First-principles data

We ran DFT-r2SCAN on an In dopant on a Sn site (site 2 of 2) in AgSn$_2$Sb$_3$ (space group #9) (sublattice concentration 1/12) and found that its lattice constant a is 7.930 Å, its lattice constant b is 13.78 Å, its lattice constant c is 7.924 Å, its mean distance from the doped site to its 4 nearest neighbours is 2.841 Å and its change in volume per atom is -0.348 %.